Calculated properties

β-Si3N4(0001) (NH2: 6.0/nm², NH: 6.0/nm²), reaction N-H* + BEt3 → N-BEt2* + C2H6 (first ligand exchange), 1.50 nm² cell
functional: transition-state theory on HSE06-D3(BJ)//r2SCAN+rVV10 with a ωB97M-V cluster correction
remark: r2SCAN+rVV10 missed its lab check on barriers
log10 of the first-order rate constant in s⁻¹ for barrier crossing from the adsorbed state at 100 °C: -8.3
log10 of the first-order rate constant in s⁻¹ for barrier crossing from the adsorbed state at 200 °C: -3.7
log10 of the first-order rate constant in s⁻¹ for barrier crossing from the adsorbed state at 300 °C: -0.7
log10 of the first-order rate constant in s⁻¹ for barrier crossing from the adsorbed state at 400 °C: 1.4

α-cristobalite SiO2(101) with 4.9 single silanols per nm², reaction O-Si(NCO)3* + H2O → O-Si(NCO)2(OH)* + HNCO (co-reactant's ligand exchange; following O-H* + Si(NCO)4 → O-Si(NCO)3* + HNCO; the grafted Si is bonded to one O of the surface), 1.63 nm² cell
functional: transition-state theory on HSE06-D3(BJ)//r2SCAN+rVV10
remark: r2SCAN+rVV10 missed its lab check on barriers
log10 of the first-order rate constant in s⁻¹ for barrier crossing from the adsorbed state at 300 °C: 2.5
log10 of the first-order rate constant in s⁻¹ for barrier crossing from the adsorbed state at 400 °C: 3.7

otherwise H-saturated Ge(001)(2×1), reaction C3H7* → H* + C3H6(g) (β-hydride elimination; the group's β H atom goes to the Ge atom that bore the alkyl) at the two atoms of one dimer (Ge-C3H7 and Ge-H), 2.56 nm² cell
functional: transition-state theory on HSE06-D3(BJ)//r2SCAN+rVV10 with a ωB97M-V cluster correction
remark: not checked against measurements
log₁₀ of the first-order rate constant for barrier crossing at 300 °C, in s⁻¹: -16.3
log₁₀ of the first-order rate constant for barrier crossing at 400 °C, in s⁻¹: -11.8
log₁₀ of the first-order rate constant for barrier crossing at 500 °C, in s⁻¹: -8.5

clean AlN(000-1) slab with Al adatoms in 2×2 periodicity, reaction AlCl3(g) → AlCl2* + Cl* (dissociative adsorption; AlCl2 goes to the N rest atom and Cl to the Al adatom) at an adatom and the nearest rest atom (bare Al and bare N), 1.00 nm² cell
functional: transition-state theory on RPBE//r2SCAN+rVV10
remark: r2SCAN+rVV10 missed its lab check on barriers
log10 of the first-order rate constant in s⁻¹ for barrier crossing from the adsorbed state at 1100 °C: 11.9
log10 of the first-order rate constant in s⁻¹ for barrier crossing from the adsorbed state at 1350 °C: 12.2
log10 of the first-order rate constant in s⁻¹ for barrier crossing from the adsorbed state at 1600 °C: 12.3

H-covered Ge(001)-2×1, reaction H* + H* → H2(g) (recombinative desorption) at facing atoms of two dimer rows (Ge-H and Sn-H), 2.56 nm² cell
functional: transition-state theory on HSE06-D3(BJ)//r2SCAN+rVV10
remark: r2SCAN+rVV10 missed its lab check on barriers
log₁₀ of the first-order rate constant for barrier crossing at 300 °C, in s⁻¹: -1.7
log₁₀ of the first-order rate constant for barrier crossing at 400 °C, in s⁻¹: 0.5
log₁₀ of the first-order rate constant for barrier crossing at 500 °C, in s⁻¹: 2.2

clean InP(110) surface, etch step Br2(g) → Br (on 1 In) + Br (on 1 P) (Br2 breaking its Br-Br bond), 1.47 nm² cell
functional: transition-state theory on RPBE//r2SCAN+rVV10
remark: not checked against measurements; the saddle may be that of another motion
log10 of the first-order rate constant in s⁻¹ for reaction of the adsorbed reactant at 25 °C: 8.1
log10 of the first-order rate constant in s⁻¹ for reaction of the adsorbed reactant at 250 °C: 9.9
log10 of the first-order rate constant in s⁻¹ for reaction of the adsorbed reactant at 600 °C: 10.9

In0.25Ga0.75N(10-10) surface without adsorbates, reaction Ga(CH3)3(g) → Ga(CH3)2* + CH3* (dissociative adsorption; Ga(CH3)2 goes to the N atom and CH3 to the Ga atom) at two bonded surface atoms (bare Ga and bare N), 1.39 nm² cell
functional: transition-state theory on r2SCAN+rVV10
remark: this method missed its lab check on barriers; a barrierless path may exist; one random arrangement of the alloy; the saddle may be that of another motion
log₁₀ of the first-order rate constant for reaction from the adsorbed state, in s⁻¹, at 700 °C: 12.4
log₁₀ of the first-order rate constant for reaction from the adsorbed state, in s⁻¹, at 900 °C: 12.4
log₁₀ of the first-order rate constant for reaction from the adsorbed state, in s⁻¹, at 1100 °C: 12.5

InAs(110) surface without adsorbates, reaction Te (adatom) + As (top layer) → Te (top layer) + As (adatom) (an adatom's exchange into the top layer), 1.57 nm² cell
functional: transition-state theory on rev-vdW-DF2//r2SCAN+rVV10
remark: not checked against measurements; this method's largest rise lies between other states
log₁₀ of the first-order rate constant for barrier crossing at 400 °C, in s⁻¹: 8.5
log₁₀ of the first-order rate constant for barrier crossing at 550 °C, in s⁻¹: 9.3
log₁₀ of the first-order rate constant for barrier crossing at 700 °C, in s⁻¹: 9.8

hydroxylated (001) surface of anatase TiO2, bearing 4.7 terminal OH groups per square nanometre, reaction O-H* + TiI4 → O-TiI3* + HI (first ligand exchange), 1.28 nm² cell
functional: transition-state theory on r2SCAN+rVV10
remark: this method missed its lab check on barriers; a lower path may exist; the products lie above the transition state; the saddle may be that of another motion
log k (base 10, s⁻¹) relative to an intermediate as the starting state, T = 400 °C: 5.6

hydroxylated monoclinic ZrO2(-111) surface bearing 2.3 terminal OH, 2.3 bridging OH and 2.3 H2O per nm², reaction O-H* + TiCl4 → O-TiCl3* + HCl (first ligand exchange), 1.33 nm² cell
functional: transition-state theory on rev-vdW-DF2//r2SCAN+rVV10
remark: r2SCAN+rVV10 missed its lab check on barriers; a lower path may exist; other bonds change too
log10 of the first-order rate constant in s⁻¹ for barrier crossing from the adsorbed state at 100 °C: 2.1
log10 of the first-order rate constant in s⁻¹ for barrier crossing from the adsorbed state at 200 °C: 4.3
log10 of the first-order rate constant in s⁻¹ for barrier crossing from the adsorbed state at 300 °C: 5.7
log10 of the first-order rate constant in s⁻¹ for barrier crossing from the adsorbed state at 400 °C: 6.7

otherwise bare GaSb(110), reaction SH* → S* + H* (decomposition of an adsorbed fragment; the group's H moves to a surface Sb atom that is three or more bonds from its site, and its S atom bonds to a surface Sb atom that is bonded to its site) at two bonded surface atoms (Ga-SH and Sb-H), 1.58 nm² cell
functional: transition-state theory on rev-vdW-DF2//r2SCAN+rVV10
remark: r2SCAN+rVV10 missed its lab check on barriers
log₁₀ of the first-order rate constant for barrier crossing at 400 °C, in s⁻¹: 0.5
log₁₀ of the first-order rate constant for barrier crossing at 550 °C, in s⁻¹: 2.7
log₁₀ of the first-order rate constant for barrier crossing at 700 °C, in s⁻¹: 4.2

monoclinic HfO2(-111) chlorinated to 2.3 terminal and 6.9 bridging Cl per square nanometre, etch step *HfCl2 + *O + HF(g) + HF(g) → *HfCl2-F + *O-H + HF(g), where F is shared with Hf (HF splitting its H-F bond over HfCl2 and O, with a second HF as the proton's relay), at a site where one Hf atom starts bonded to O at 1.98, O at 2.03, O at 2.06, O at 2.17, O at 2.31, Cl at 2.42, Cl at 2.73 Å, 1.31 nm² cell
functional: transition-state theory on ωB97M-V//r2SCAN+rVV10
remark: not checked against measurements; a higher saddle may lie on the way; includes the strain of a crowded layer
log10 of the first-order rate constant in s⁻¹ for reaction of the adsorbed reactant at 25 °C: -11.5
log10 of the first-order rate constant in s⁻¹ for reaction of the adsorbed reactant at 250 °C: -2.2
log10 of the first-order rate constant in s⁻¹ for reaction of the adsorbed reactant at 600 °C: 2.7

bare InAs(110), reaction TiCl4 → TiCl3* + Cl* (dissociative adsorption), 1.57 nm² cell
functional: transition-state theory on r2SCAN+rVV10
remark: this method missed its lab check on barriers
log₁₀ of the first-order rate constant for reaction from the adsorbed state, in s⁻¹, at 100 °C: 9.5
log₁₀ of the first-order rate constant for reaction from the adsorbed state, in s⁻¹, at 200 °C: 10.2
log₁₀ of the first-order rate constant for reaction from the adsorbed state, in s⁻¹, at 300 °C: 10.6
log₁₀ of the first-order rate constant for reaction from the adsorbed state, in s⁻¹, at 400 °C: 10.9

otherwise bare InN(10-10), reaction CH3* + H* → CH2* + H2(g) (elimination from an adsorbed fragment; the group's H leaves with the other site's H, and its C atom bonds to that site) at two bonded surface atoms (In-CH3 and N-H), 1.61 nm² cell
functional: transition-state theory on RPBE//r2SCAN+rVV10
remark: not checked against measurements; other bonds change too
log₁₀ of the first-order rate constant for barrier crossing at 400 °C, in s⁻¹: -9.9
log₁₀ of the first-order rate constant for barrier crossing at 550 °C, in s⁻¹: -5.6
log₁₀ of the first-order rate constant for barrier crossing at 700 °C, in s⁻¹: -2.6

amorphous ZrF4, ligand transfer F* + Si(CH3)4 → CH3* + SiF(CH3)3, which hands CH3 to a top Zr atom (originally bonded to 6 F), 1.39 nm² cell
functional: transition-state theory on HSE06-D3(BJ)//r2SCAN+rVV10
remark: r2SCAN+rVV10 missed its lab check on barriers; one site of one small amorphous model
log10 of the first-order rate constant in s⁻¹ for reaction of the adsorbed reactant at 150 °C: -8.7
log10 of the first-order rate constant in s⁻¹ for reaction of the adsorbed reactant at 250 °C: -4.8
log10 of the first-order rate constant in s⁻¹ for reaction of the adsorbed reactant at 350 °C: -2.2

bare Pt(111), reaction ZnEt* → Zn* + Et* (further dissociation; following ZnEt2 → ZnEt* + Et*; the grafted Zn is bonded to three Pt of the surface), 1.07 nm² cell
functional: transition-state theory on RPBE//r2SCAN+rVV10
remark: not checked against measurements; its electronic state is in doubt
log₁₀ of the first-order rate constant for barrier crossing at 100 °C, in s⁻¹: -1.6
log₁₀ of the first-order rate constant for barrier crossing at 200 °C, in s⁻¹: 1.3
log₁₀ of the first-order rate constant for barrier crossing at 300 °C, in s⁻¹: 3.2
log₁₀ of the first-order rate constant for barrier crossing at 400 °C, in s⁻¹: 4.5